Computed values

- Pt₃Ag₂Cu (No. 164): HSE12s lowest optical phonon at the zone centre (negative if imaginary) 33.19 cm⁻¹